compound; space group; system; functional; result
B2PSb; P-4m2; -; DFT-PBEsol; "frequency of the lowest Γ-point optical mode (negative values denote imaginary frequencies) 203.0 1/cm; average κL at 300 K 194.7 W/(m·K); κph(300 K) perpendicular to the c axis 221.1 W/(m·K); c-axis component of the lattice thermal conductivity tensor at 300 K 141.8 W/(m·K); lattice thermal conductivity (κxx + κyy + κzz)/3 at 300 K with one isotope per element 256.6 W/(m·K)"
TiV2Ga3; Cmmm; +2.4% uniaxial deformation along [010]; DFT-r2SCAN; frequency of the lowest Γ-point optical mode (negative values denote imaginary frequencies) 171.7 1/cm